First-principles data

According to DFT-PBEsol, Sc on In's site in ZnInGaO4 (R3m) (ordered model, neutral) has an on-site IFC of Sc (softest axis) of 7.5 eV/Å², an on-site force constant of Sc along the intermediate principal axis of 14.5 eV/Å² and an on-site IFC of Sc (stiffest axis) of 14.5 eV/Å².
According to hybrid DFT (HSE06), a substitutional Sc impurity at the Si site (Sc_Si) in 3C-SiC (net charge -1 e) (remark: from a small supercell, whose images affect the defect strongly) has a Sc self-force constant (same in all directions) of 21.3 eV/Å².